Simulation summary

compound & symmetry & functional & result \\
\hline
Cd2HgS2Se & P3m1 & Stillinger-Weber (force field) & lowest optical phonon at the zone centre (negative if imaginary) 57.68 cm⁻¹ \\
Bi1 F4 Na1 & R$\bar{3}$m & PBEsol+D3(BJ) & lowest optical phonon at the zone centre (negative if imaginary) 94.55 cm⁻¹ \\
Ca1 Hf1 Rb2 Se4 & C2/m & PET-MAD-S 1.6 (machine-learned potential) & lowest optical phonon at the zone centre (negative if imaginary) 52.18 cm⁻¹ \\
Cl2 Hf1 N2 Zr1 & C2/m & PET-OMat-S+D3(BJ) (machine-learned potential) & lowest optical phonon at the zone centre (negative if imaginary) 111.7 cm⁻¹ \\
ordered In$_{0.8}$Ga$_{0.2}$P & Imm2 & PET-MAD-S 1.6 (machine-learned potential) & lowest optical phonon at the zone centre (negative if imaginary) 57.15 cm⁻¹ \\
WMoO4 & Cm & PET-MAD-S 1.6+D3(BJ) (machine-learned potential) & lowest optical phonon at the zone centre (negative if imaginary) 204.4 cm⁻¹ \\
Cl4 H2 Mg3 & I4/mmm & PBEsol & lowest optical phonon at the zone centre (negative if imaginary) 46.51 cm⁻¹; mean electronic relative permittivity 2.784; long-wavelength refractive index (mean over directions) 1.669; birefringence (extraordinary less ordinary index) -0.060 \\
PdNi & Pmmn & PET-OMat-S (machine-learned potential) & lowest optical phonon at the zone centre (negative if imaginary) 114.5 cm⁻¹ \\
S4 Se2 Sn3 & P$\bar{1}$ & MACE-MPA-0+D3(BJ) (machine-learned potential) & lowest optical phonon at the zone centre (negative if imaginary) 69.11 cm⁻¹ \\
Al2 Cu1 Ni1 & P4/mmm & PBEsol & lowest optical phonon at the zone centre (negative if imaginary) 153.4 cm⁻¹ \\
Hf1 S4 Se2 Sn2 & Cm & PET-OMAD-S+D3(BJ) (machine-learned potential) & lowest optical phonon at the zone centre (negative if imaginary) 48.74 cm⁻¹ \\
S1 Sb4 Se2 Te3 & Cm & PET-MAD-S 1.6+D3(BJ) (machine-learned potential) & lowest optical phonon at the zone centre (negative if imaginary) 40.34 cm⁻¹ \\
Au1 In4 Pt1 & R$\bar{3}$m & MACE-MPA-0 (machine-learned potential) & lowest optical phonon at the zone centre (negative if imaginary) 45.10 cm⁻¹ \\
Al2 As1 In1 Sb2 & Cm & PBE & lowest optical phonon at the zone centre (negative if imaginary) 49.54 cm⁻¹ \\
Al5PAs3Sb & R3m & PET-MAD-S 1.6+D3(BJ) (machine-learned potential) & lowest optical phonon at the zone centre (negative if imaginary) 45.60 cm⁻¹ \\
Mo2TeS3 & Cm & PET-OMat-S+D3(BJ) (machine-learned potential) & lowest optical phonon at the zone centre (negative if imaginary) 29.32 cm⁻¹ \\